First-principles data

With PBEsol, we obtain for the (001) facet of delta-NbNi$_{3}$ (4.5 Å film) a work function of 4.2 eV. With LDA, we obtain for the (110) facet of Mg-Zr-Ni compound MgZrNi$_{2}$ (Fm$\bar{3}$m, #225) (4.4 Å film) a work function of 3.9 eV. With r2SCAN, we obtain for the (110) facet of Zn-Al compound ZnAl$_{3}$ (P4/mmm, #123) (8.0 Å film) a work function of 4.5 eV. Calculations on the (110) facet of Sc-Fe-Ag compound Sc$_{2}$FeAg (P4/mmm, #123) (8.8 Å film) with HSE06 (remark: doubtful) yield a work function of 3.7 eV. With vdW-DF2, we obtain for the (100) facet of Pt-Pd-Zn compound Pt$_{4}$Pd$_{4}$Zn (I4/mmm, #139) (8.2 Å film) a work function of 5.4 eV. Calculations on a (010)-cut slab of Ta-Mo-Rh compound Ta$_{3}$Mo$_{2}$Rh (about 13 Å thick ({110} on the underlying cubic axes), with W for the outermost Mo) with r2SCAN yield a work function of 4.9 eV. Calculations on the (001) surface of ZrB12 (Fm-3m) (7.4 Å film) with r²SCAN+SOC yield a work function of 5.5 eV. With rev-vdW-DF2, we obtain for the (100) facet of LaPdGe$_{2}$Si (I4mm, #107) (11.1 Å film) a work function of 4.1 eV. Calculations on the (001) surface of Zr2In (C2/m) (13.8 Å film) with HSE06 yield a work function of 3.6 eV. With LDA, we obtain for the (001) facet of PdPS (P2$_{1}$3, #198) (8.7 Å film) a work function of 5.4 eV. With r2SCAN, we obtain for the (100) facet of Pt-In compound Pt$_{5}$In (C2/m, #12) (9.2 Å film) a work function of 5.3 eV. Calculations on the (10$\bar{1}$0) facet of Sr-Au-Ga compound Sr$_{2}$Au$_{3}$Ga$_{6}$ (P$\bar{6}$2m, #189) (20.3 Å film) with PBEsol yield a work function of 3.5 eV.